First-principles data

crystal & system & method & remark & removal energy (at the easiest site found, with any ligands taken from the surface) [eV] \\
\hline
surface of amorphous InGaZnO₄, initially clean, with HF adsorbed at an areal density of 7.7 nm⁻² & removal of one surface atom as GaF3(g), 1.16 nm^2 surface supercell & r2SCAN+rVV10 & not checked against measurements; a rebuilt layer, which a real surface needn't reach; an upper bound; one patch of a glass that a learned potential made & 4.16 \\